Calculated properties

| Crystal | Space group | Method | Electronic density of states near the Fermi level (within about 0.4 eV) [states/eV per atom] | Voigt–Reuss–Hill shear modulus [GPa] | Young's modulus (Voigt–Reuss–Hill average) [GPa] | Elastic modulus C11 [GPa] | Elastic modulus C12 [GPa] | Elastic modulus C13 [GPa] |
|---|---|---|---|---|---|---|---|---|
| AgCu5 | P4/mmm | r²SCAN | 0.292 | 42.40 | 116.0 | 207.4 | 97.01 | 139.7 |